We ran r²SCAN+rVV10 on Al4 K4 Sn19 in I-43m and found that its ΔEf is -0.17 eV per atom.
When AlGeO3 in P-31m is calculated with HSE06, the ΔEf is -2.35 eV per atom.